[PBEsol on r2SCAN+rVV10 geometries] substrate-free ZrO2 film with a thickness of 4 cation layers, cut parallel to the (101) plane of the polar Pca21 crystal, polarized along c, with OH⁻ and H⁺ bound to the positive and negative surfaces respectively, each at a coverage of 1 per 37 Å² (remark: not checked against measurements; the bare film is only metastable): E(products) − E(reactants) per pair of charges put on the faces when the bare slab takes up H2O = -2.308 eV
[r2SCAN on r2SCAN+rVV10 geometries] substrate-free Hf0.5Zr0.5O2 film with a thickness of 6 cation layers, cut parallel to the (010) plane of the polar Pca21 crystal, polar axis along c, alternating Hf and Zr planes, 1 H2O adsorbed per 27 Å² surface cell on each side (remark: the same calculation in r2SCAN+rVV10 missed its lab check; the bare film is only metastable): adsorption energy per H2O relative to the bare film (negative if favorable) = -1.897 eV